Computed values

DFT (LDA) run on Zn₂PI (R3m), freestanding sheet, 1 layer (remark: doubtful) finished: E_vac − E_CBM = 3.66 eV
DFT-PBEsol run on Ba2Mn2OSe2F2 (I4/mmm), (100) surface, 8.5 Å film finished: net spin moment = 0.91 μ_B/atom
DFT-r2SCAN run on ordered Mg₀.₈Cd₀.₂Ag (P4/mmm), indium replacing magnesium (In_Mg) (site 1 of 2), 25% In finished: DOS within ~0.4 eV of EF = 0.245 states/eV per atom
DFT (LDA) run on BaSr₂Sn₃O₉ (P3̄m1) finished: CBM effective mass = 0.21 mₑ
DFT-PBEsol run on ZrNb₃ (Cmmm), (100) slab, 11.5 Å film finished: avg. NN distance rNN = 2.746 Å, slab thickness d between the centres of the outermost atoms = 10.11 Å, minimum interatomic distance = 2.641 Å
DFT-PBEsol run on cubic BaTiO3 (Pm-3m), neutral O vacancy, 35-atom cell finished: mean outward NN displacement Δr around the defect = 0.235 Å, largest displacement of a host atom = 0.235 Å
HSE06@PBE run on GaAl₂N₃ (P3̄m1), (112̄0) slab, 8.7 Å film finished: VBM depth below vacuum = 5.52 eV
r2SCAN+D3(BJ)-ATM run on W₂MoSi₃Ge₃ (C2) finished: E_mix (ref. W₂MoSi₆ and W₂MoGe₆, both C222) = 34.20 meV per atom